Computed values

We ran r2SCAN meta-GGA on beta-GaO(OH) (Pmn21) and found that its magnetization M is 0.0 μB per atom.
We ran r2SCAN meta-GGA on CaAl4S7 (Pmn21) and found that its magnetization M is 0.0 μB per atom.
We ran r2SCAN meta-GGA on Ti₂IrB₂ (Pnnm) and found that its magnetization M is 0.0 μB per atom.
When Ti (P6/mmm) is calculated with r2SCAN meta-GGA (remark: the magnetic order is undecided), the magnetization M is 0.1 μB per atom.
When CsNdCdTe₃ (Cmcm) is calculated with r2SCAN+rVV10 (remark: 4f moments left out), the magnetization M is 0.0 μB per atom.
We ran r2SCAN meta-GGA on CuAgZn₂ (P4/mmm) and found that its magnetization M is 0.0 μB per atom.
When LaZn3As3 (Pnma) is calculated with r2SCANh, the magnetization M is 0.0 μB per atom.
We ran r2SCAN meta-GGA on NaTaN₂ (R3̄m) and found that its magnetization M is 0.0 μB per atom.
We ran r2SCAN meta-GGA on Ru₂Ir₅ (R3̄m) and found that its magnetization M is 0.0 μB per atom.
When Ti3Si (P42/n) is calculated with r2SCAN meta-GGA, the magnetization M is 0.0 μB per atom.
When K₂AsP₂ (Fddd) is calculated with optB86b-vdW, the magnetization M is 0.0 μB per atom.
We ran r2SCAN meta-GGA on TmCuMo₂O₈ (P2/c) (remark: 4f moments left out) and found that its magnetization M is 0.0 μB per atom.
When PrRh₂Ge₂ (I4/mmm) is calculated with r2SCAN meta-GGA (remark: 4f moments left out), the magnetization M is 0.0 μB per atom.
When Na₃OBr (Pm3̄m) is calculated with r2SCAN+rVV10, the magnetization M is 0.0 μB per atom.
When ReAs4 (P-1) is calculated with r2SCAN meta-GGA, the magnetization M is 0.0 μB per atom.
When Cu₂ZnSnSe₂S₂ (C2) is calculated with r2SCAN meta-GGA, the magnetization M is 0.0 μB per atom.
When ZnGaAsS (R3m) is calculated with r2SCAN+rVV10, the magnetization M is 0.0 μB per atom.
When TlHoSe₂ (R3̄m) is calculated with r2SCAN+rVV10 (remark: 4f moments left out), the magnetization M is 0.0 μB per atom.
We ran r2SCAN+rVV10 on BiAuMo₂O₈ (C2/m) and found that its magnetization M is 0.0 μB per atom.
When La₁₁YAu₁₂Bi₁₆ (P4̄) is calculated with HSEsol, the magnetization M is 0.0 μB per atom.
When K₂Nb₃F₉ (C2/m) is calculated with r2SCAN meta-GGA, the magnetization M is 0.0 μB per atom.
When Zn₂SnGeP₄ (I4̄) is calculated with r2SCAN meta-GGA, the magnetization M is 0.0 μB per atom.
When LiZr₅Te₁₀ (P1̄) is calculated with r2SCAN+rVV10, the magnetization M is 0.0 μB per atom.
We ran r2SCAN meta-GGA on As₅Se₈ (F4̄3m) and found that its magnetization M is 0.0 μB per atom.
When Ag₂CdSiSe₃S (Cm) is calculated with HSE06+D3, the magnetization M is 0.0 μB per atom.
When ordered Ta₀.₇₅Nb₀.₂₅C (Pm3̄m) is calculated with r2SCAN meta-GGA, the magnetization M is 0.0 μB per atom.
We ran r2SCAN meta-GGA on Al31ReO48 (R3) (remark: the magnetic order is undecided) and found that its magnetization M is 0.0 μB per atom.
When Na₂CdSe₂ (Ibam) is calculated with r2SCAN+rVV10, the magnetization M is 0.0 μB per atom.
When BaF2 (P63/mmc) is calculated with r2SCAN meta-GGA, the magnetization M is 0.0 μB per atom.
When La6BiSe3 (P21/m) is calculated with r2SCAN meta-GGA (remark: the magnetic order is undecided), the magnetization M is 0.1 μB per atom.
When HgZnGe2As4 (I-4) is calculated with r2SCAN+rVV10, the magnetization M is 0.0 μB per atom.
When Cu₂CdSiSe₃S (Cm) is calculated with r2SCAN meta-GGA, the magnetization M is 0.0 μB per atom.